| Compound | Space group | Theory | Result |
|---|---|---|---|
| CsI2 | C2/m | HSE06 | volume 59.3 Å³ per atom |
| α-lanthanum disulfide | P2<sub>1</sub>/c, #14 | HSE06 | calculated smallest direct gap 1.840 eV |
| Cu2ZnSiO4 | C2/m | HSE06 | calculated smallest direct gap 3.077 eV; hole mass (harmonic mean over directions) 1.815 m_e; shear modulus (Hill average) 61.81 GPa; Young's modulus (Hill average) 164.6 GPa; Poisson's ratio (Hill average) 0.332; longitudinal speed of sound in a polycrystal 6.584 km/s |
| TiRhCuSi<sub>2</sub> | I-4m2, #119 | PET-OMat-S (machine-learned potential) | bulk modulus 160 GPa |